Simulation summary

## tetragonal AgGaS2(101) on half-Heusler NbFeSb(100)
r2SCAN+rVV10 with HSE06 band edges results
valence band step from NbFeSb to AgGaS2: -0.61 eV
conduction band step from NbFeSb to AgGaS2: 0.40 eV

## hexagonal WS2(0001) on rhombohedral CaCN2(11-20)
r2SCAN+rVV10 with HSE06 band edges results
valence band step from CaCN2 to WS2: -0.13 eV
conduction band step from CaCN2 to WS2: -3.48 eV

## cubic Si(110) on cubic CuBr(110)
r2SCAN+rVV10 results
remark: this method missed its lab check
valence band step from CuBr to Si: -0.63 eV
conduction band step from CuBr to Si: -0.75 eV

## cubic MgS(100) on tetragonal CuBSe2(110)
r2SCAN+rVV10 with HSE06 band edges results
valence band step from CuBSe2 to MgS: -1.47 eV
conduction band step from CuBSe2 to MgS: 0.02 eV

## tetragonal CdSnP2(110) on tetragonal ZnGeAs2(110)
r2SCAN+rVV10 with HSE06 band edges results
remark: not checked against measurements
valence band step from ZnGeAs2 to CdSnP2: -0.41 eV
conduction band step from ZnGeAs2 to CdSnP2: -0.24 eV

## monoclinic ScTaO4(010) on cubic KCl(100)
r2SCAN+rVV10 with HSE06 band edges results
valence band step from KCl to ScTaO4: -0.21 eV
conduction band step from KCl to ScTaO4: -1.01 eV

## cubic HfPdSn(100) on cubic MgSe(100)
r2SCAN+rVV10 with HSE06 band edges results
valence band step from MgSe to HfPdSn: 1.62 eV
conduction band step from MgSe to HfPdSn: -0.33 eV

## tetragonal BaMoO4(001) on tetragonal Sr2ZnN2(001)
r2SCAN+rVV10 with HSE06 band edges results
valence band step from Sr2ZnN2 to BaMoO4: -4.27 eV
conduction band step from Sr2ZnN2 to BaMoO4: -0.36 eV

## cubic BAs(110) on monoclinic Nb2O5(001)
r2SCAN+rVV10 with HSE06 band edges results
valence band step from Nb2O5 to BAs: 3.39 eV
conduction band step from Nb2O5 to BAs: 1.04 eV

## orthorhombic MgSiN2(120) on rhombohedral Ga3PO7(11-20)
r2SCAN+rVV10 with HSE06 band edges results
valence band step from Ga3PO7 to MgSiN2: 1.50 eV
conduction band step from Ga3PO7 to MgSiN2: 1.62 eV

## P-4m2 AlInAs2(100) [zincblende (110)] on I-42d CdSnAs2(110)
r2SCAN+rVV10 results
remark: not checked against measurements
valence band step from CdSnAs2 to AlInAs2: -0.22 eV
conduction band step from CdSnAs2 to AlInAs2: 0.91 eV

## R-3m RbDyO2(10-14) on F-43m GaP(110)
r2SCAN+rVV10 with HSE06 band edges results
remark: 4f levels left out
valence band step from GaP to RbDyO2: -1.26 eV
conduction band step from GaP to RbDyO2: 1.57 eV

## rhombohedral BaTiO3(11-20) on cubic InSb(110)
r2SCAN+rVV10 with HSE06 band edges results
valence band step from InSb to BaTiO3: -3.14 eV
conduction band step from InSb to BaTiO3: 0.44 eV

## cubic CoAl2O4(100) on delafossite CuCrO2(1-102)
r2SCAN+rVV10 with HSE06 band edges results
valence band step from CuCrO2 to CoAl2O4: -0.24 eV
conduction band step from CuCrO2 to CoAl2O4: 1.59 eV

## tetragonal PbF4(001) on rhombohedral NiBr2(0001)
r2SCAN+rVV10 with HSE06 band edges results
valence band step from NiBr2 to PbF4: -2.99 eV
conduction band step from NiBr2 to PbF4: -2.51 eV

## cubic CdS(100) on tetragonal AlGaAs2(001) [zincblende (100)], fit 4
r2SCAN+rVV10 with dielectric-dependent hybrid r2SCAN band edges results
remark: not checked against measurements
valence band step from AlGaAs2 to CdS: -1.32 eV
conduction band step from AlGaAs2 to CdS: -0.57 eV

## F-43m InSb(110) on P-4m2 CdZnTe2(100) [zincblende (110)], fit 3
r2SCAN+rVV10 with HSE06 band edges results
remark: this method missed its lab check
valence band step from CdZnTe2 to InSb: 0.76 eV
conduction band step from CdZnTe2 to InSb: -0.68 eV

## rhombohedral NaScO2(10-14) on orthorhombic ScAlN2(010) [wurtzite (10-10)]
r2SCAN+rVV10 with HSE06 band edges results
valence band step from ScAlN2 to NaScO2: -2.14 eV
conduction band step from ScAlN2 to NaScO2: -0.56 eV

## rhombohedral YOF(0001) on trigonal MgI2(0001)
r2SCAN+rVV10 with HSE06 band edges results
valence band step from MgI2 to YOF: -0.97 eV
conduction band step from MgI2 to YOF: 1.55 eV

## tetragonal SrHCl(001) on cubic RbHgF3(100)
r2SCAN+rVV10 with HSE06 band edges results
valence band step from RbHgF3 to SrHCl: 1.26 eV
conduction band step from RbHgF3 to SrHCl: 4.08 eV

## tetragonal CuInS2(110) on tetragonal AlInP2(100) [zincblende (110)]
r2SCAN+rVV10 with HSE06 band edges results
remark: not checked against measurements
valence band step from AlInP2 to CuInS2: 0.00 eV
conduction band step from AlInP2 to CuInS2: -1.00 eV

## tetragonal ZnSnAs2(110) on cubic ZnSe(110)
HSE06 results
remark: not checked against measurements
valence band step from ZnSe to ZnSnAs2: 1.03 eV
conduction band step from ZnSe to ZnSnAs2: -0.65 eV

## tetragonal ZnGeAs2(110) on cubic AlAs(110)
r2SCAN+rVV10 with dielectric-dependent hybrid r2SCAN band edges results
remark: not checked against measurements
valence band step from AlAs to ZnGeAs2: 0.78 eV
conduction band step from AlAs to ZnGeAs2: -0.49 eV

## P-4m2 HgCdTe2(001) [zincblende (100)] on P4/nmm ThOSe(001)
r2SCAN+rVV10 with HSE06 band edges results
valence band step from ThOSe to HgCdTe2: 1.28 eV
conduction band step from ThOSe to HgCdTe2: 0.40 eV